{"formula": "Li2CaB3", "sg": "Cmcm, #63", "xc": "rev-vdW-DF2", "E_form [eV atom⁻¹]": -0.2}
{"formula": "WO3", "sg": "R3", "lab value": "WO3 (P21/c): formation enthalpy -201.45 kcal/mol (298 K, yellow form)", "xc": "r2SCAN+U", "E_form [eV atom⁻¹]": -2.2}
{"formula": "HgGaAlSiAs4", "sg": "P-421m", "xc": "HSE06 hybrid DFT", "E_form [eV atom⁻¹]": -0.3}
{"formula": "Ti2ReSi6", "sg": "C222", "xc": "r2SCAN meta-GGA", "E_form [eV atom⁻¹]": -0.5}
{"formula": "FeO", "sg": "I-4m2, #119", "lab value": "FeO (Fm-3m): formation enthalpy -271.9 kJ/mol (298 K)", "xc": "r2SCAN+U", "E_form [eV atom⁻¹]": -1.4}
{"formula": "Ta2VO6", "sg": "P42/mnm, #136", "xc": "r2SCAN meta-GGA", "E_form [eV atom⁻¹]": -3.0}
{"formula": "CuNi5S4", "sg": "C2", "xc": "GGA-PBEsol", "E_form [eV atom⁻¹]": -0.4}
{"formula": "LiBa6ScTe4S6", "sg": "P-3, #147", "xc": "r2SCAN+rVV10", "E_form [eV atom⁻¹]": -2.0}